Calculated properties

| formula | symmetry | system | method | result |
|---|---|---|---|---|
| WMo2 | Fmmm, no. 69 | (001) face, 19.9 Å thin film | EAM (force field) | specific surface energy 2.06 J/m^2 |
| SnGeSSe | R3m | neutral Ge vacancy, 28-atom cell | DFT (PBEsol) | average outward breathing displacement of the defect's nearest neighbours 0.119 angstrom; displacement d_max of the most displaced host atom 0.199 angstrom |